First-principles data

NpCo₂ (Fd3̄m) by LDA → electronic density of states near the Fermi level (within about 0.4 eV) 2.117 states/eV per atom, spin polarisation near the Fermi level 41.34 %, largest local magnetic moment (spin contribution) 2.090 μB [measured: ordered moment = 0.5 μB (Laves phase, polycrystal, for Np, 5 K, field-induced ferromagnetic state above 25 kOe, neutron diffraction)]
Mn₂PtPd (Pmmm), (110) facet, t_film = 8.9 Å by PBEsol (remark: not the ground state) → total magnetic moment per atom 2.22 Bohr magnetons per atom
Mo₃Ir (Pm3̄n), Cd replacing Mo, 1-in-24 replacement by MACE-MPA-0 (machine-learned potential) → substitutional energy 1.40 eV
HfRuCoAl (F-43m), (110) surface, 6.5 Å film by r2SCAN → average nearest-neighbor distance 2.568 Å, slab thickness between the outermost nuclei 4.363 Å, shortest interatomic distance 2.480 Å
Pd₂CuAl (I4/mmm), (100) facet, t_film = 8.0 Å by r2SCAN → average nearest-neighbor distance 2.579 Å, slab thickness between the outermost nuclei 6.023 Å, shortest interatomic distance 2.558 Å
Ba₂AuSi (R3m) by r2SCAN → enthalpy of formation -0.59 eV per atom
CaAg₂Se₂ (P3̄m1), In replacing Ca, 1-in-6 replacement by PBEsol → substitutional energy 3.50 eV
Hf₃Zr₄CN₆ (P1), neutral N vacancy (site 1 of 6), 28 atoms per supercell by r2SCAN+SOC → electronic density of states near the Fermi level (within about 0.4 eV) 0.304 states/eV per atom